At the DFT (r2SCAN) level, SrCu$_{2}$SnSb$_{2}$ (No. 164) shows an elastic constant C33 of 62.35 GPa, an elastic constant C44 of 26.71 GPa, a Poisson's ratio (Hill average) of 0.304, a longitudinal speed of sound in a polycrystal of 3.722 km/s, a transverse speed of sound in a polycrystal of 1.974 km/s and an elastic Debye temperature of 225.1 K.